DFT (r2SCAN) run on lanthanum oxide bromide in No. 129 finished: modulus of rigidity = 28 GPa, modulus of elasticity = 68 GPa
r²SCAN+rVV10 run on GdBrF in No. 160 finished: largest atom-resolved magnetic moment = 7.13 μB, μ_0M_s = 1.41 T, energy of the lowest non-ferromagnetic order relative to the ferromagnetic state = 0.0 meV per magnetic atom
DFT (r2SCAN) run on TlFe2S2 in No. 139 finished: crystallographic density D_x = 6.41 g/cm^3, formation energy with respect to competing phases = 60 meV/atom, cohesive energy per atom = 3.89 eV atom⁻¹, electronic DOS g(E_F) = 0.47 per eV per atom
hybrid DFT (HSE06) run on K2Si4S9 in P1 finished: calculated E_g (direct) = 3.65 eV